Calculated properties

- Ga0.25Al0.75As/Ga0.9375In0.0625As (substrate: GaAs(110)): HSE06 + SOC electron barrier from Ga0.25Al0.75As into Ga0.9375In0.0625As -0.284 eV, hole barrier from Ga0.25Al0.75As into Ga0.9375In0.0625As -0.467 eV, theoretical energy gap of Ga0.25Al0.75As 1.954 eV, theoretical energy gap of Ga0.9375In0.0625As 1.203 eV